Simulation summary

* S2W, 2D sheet: DFT-PBEsol frequency of the lowest Γ-point optical mode (negative values denote imaginary frequencies) 295.5 cm⁻¹
* C4HfNb2Ta (Cmmm, No. 65): MACE-MPA-0 (machine-learned potential) frequency of the lowest Γ-point optical mode (negative values denote imaginary frequencies) 105.8 cm⁻¹
* 2H-CuInO2 (P63/mmc, No. 194): PET-MAD-S 1.6 (machine-learned potential) frequency of the lowest Γ-point optical mode (negative values denote imaginary frequencies) 35.72 cm⁻¹
* wurtzite MgTe (P63mc, No. 186), (0001) plane strained biaxially by +0.75%: DFT-PBE frequency of the lowest Γ-point optical mode (negative values denote imaginary frequencies) 39.88 cm⁻¹